Simulation summary

Task: estimate the PBE0-D3(BJ) result for gaseous TeMeEt.
Answer: minimum Te-C distance from the central atom to a ligand 2.137 angstrom, max. Te-C bond length (central atom to ligand) 2.149 angstrom, q(Te) of the central atom, IAO 0.27 e and atoms-in-molecules (AIM) charge of the central Te atom 0.41 e

Task: estimate the PBE0-D3(BJ) result for gaseous TeMePh.
Answer: minimum Te-C distance from the central atom to a ligand 2.103 angstrom, max. Te-C bond length (central atom to ligand) 2.130 angstrom, q(Te) of the central atom, IAO 0.34 e and atoms-in-molecules (AIM) charge of the central Te atom 0.50 e

Q: What does ωB97X-D3(BJ) give for gaseous TeMe(vinyl) (name: methyl(vinyl)tellurium)?
A: The shortest centre–ligand Te–C bond distance is 2.082 angstrom, the longest center-to-ligand Te–C distance is 2.120 angstrom and the θ_C-Te-C is 96 deg.